Calculated properties

| Crystal | Space group | Case | Functional | Result |
|---|---|---|---|---|
| Hf2VN3 | Immm | spins ferromagnetic | DFT (PBEsol) | DOS within ~0.4 eV of EF 0.458 states/eV per atom; spin polarization near EF 17.87 %; maximum site-projected spin moment 0.972 μB |
| Be2Mn | #194 | +1.6% biaxial strain in the (0001) plane | DFT (PBEsol) | DOS within ~0.4 eV of EF 0.653 states/eV per atom; strain-induced change in total energy 5.770 meV/atom; average in-plane stress (tensile positive) 7.041 GPa |
| TaNb2P3 | #65 | - | DFT (PBE) | DOS within ~0.4 eV of EF 0.579 states/eV per atom |
| Mn6SSe4Te | P3m1 | - | DFT (r2SCAN) | DOS within ~0.4 eV of EF 0.114 states/eV per atom; spin polarization near EF -30.82 %; maximum site-projected spin moment 4.472 μB |
| PdAu4Cu3Sn4 | #12 | -1.2% uniaxial strain along [001] | DFT (r2SCAN) | DOS within ~0.4 eV of EF 0.316 states/eV per atom; strain-induced change in total energy 0.717 meV/atom; longitudinal stress in uniaxial tension (+) or compression (−) -1.203 GPa |
| Pd2As | Cmc21 | +0.75% biaxial strain in the (001) plane | DFT-LDA | DOS within ~0.4 eV of EF 0.385 states/eV per atom |
| Fe3NiB2 | Cmcm | +2% biaxial strain in the (001) plane | DFT (PBEsol) | DOS within ~0.4 eV of EF 0.808 states/eV per atom; spin polarization near EF -14.81 %; maximum site-projected spin moment 1.903 μB; strain-induced change in total energy 9.833 meV/atom; average in-plane stress (tensile positive) 8.914 GPa |
| TaSi5Ge6 | #115 | at 4 GPa | GFN1-xTB (tight binding) | DOS within ~0.4 eV of EF 0.595 states/eV per atom |
| Y2Bi2NCl | #156 | - | optB88-vdW | DOS within ~0.4 eV of EF 0.576 states/eV per atom |
| Sc3P2 | #83 | -1.5% biaxial strain in the (001) plane, other dimensions held | DFT-LDA | DOS within ~0.4 eV of EF 0.844 states/eV per atom |
| HfWTi2O8 | #21 | +3% biaxial strain in the (001) plane, other dimensions held | DFT (PBEsol) | DOS within ~0.4 eV of EF 0.496 states/eV per atom; spin polarization near EF 58.21 %; maximum site-projected spin moment 0.556 μB; average in-plane stress (tensile positive) 9.963 GPa |
| NaMo6Se8 | R-3 | at 2 GPa | DFT (PBEsol) | DOS within ~0.4 eV of EF 0.549 states/eV per atom |